Simulation summary

vdW-DF2 predicts that bis(N,N'-diisopropylacetamidinato)iron adsorbed on bare Cu(111) (coverage 0.67 per nm², intact) (remark: partly dissociated, with a bond stretched by over 18%) has a shortest N(adsorbate)-Cu(surface) bond length of 2.07 angstrom.